Computed values

formula, space group, case, functional, result, expt.
Ti2Mo2GaC3, P63/mmc, (10-12) surface, r2SCAN, work function 3.9 eV, -
Ba2PtScO3 (barium platinum scandium oxide), "P4/nmm, tetragonal", (201) face, r2SCAN, work function 1.8 eV, -
Ba2IrTaO6 (barium iridium tantalum oxide), "Fm-3m, cubic", -, PBEsol, magnetic moment 0.0 μB per atom, -
TiW7 intermetallic, "P4/mmm, tetragonal", (111) face, r2SCAN, surface energy 3.8 J/m², -
Y3GaO6, Cmc21, -, HSE06, formation energy -3.3 eV per atom, -
Ca3Lu3Ni16Ge7 (calcium lutetium nickel germanide), "R3m, rhombohedral", -, r2SCAN, formation energy -0.5 eV per atom, -
Hg5In2Te8 (mercury indium telluride), "I-4m2, tetragonal", -, r²SCAN+rVV10, density 7.19 g/cm³; energy above competing phases -4 meV/atom; cohesive energy 2.20 eV/atom, "Hg5In2Te8 (cubic, sphalerite type, F-43m): density = 7.4069 g/cm³ (calculated from lattice parameter)"
CaLuHfO3N, "Pnma, orthorhombic", -, PBE0, calculated band gap 4.5 eV, -